{"formula": "CdSSeZn", "sg": "R3m, no. 160", "case": "copper interstitial (Cu_i)", "xc": "DFT-r2SCAN", "remark": "may include the filling of a band", "binding energy of one added Cu atom [eV]": -1.99}